Computed values

evGW0@r²SCAN gives Al2AsP (space group Pmn2_1) (ε = +2.4% along [010], all other strain components zero) a calculated Eg (direct) of 2.568 eV.
rev-vdW-DF2 gives HfO8W2 (space group P-3m1) (-1% (0001) biaxial strain) a calculated Eg (direct) of 3.673 eV.
PBE0 predicts that Ag5FCl4 (space group I4/mmm) has a calculated Eg (direct) of 3.380 eV.
HSE06 gives BiPSSr4 (space group I4mm) (at 1 GPa) a calculated Eg (direct) of 1.129 eV.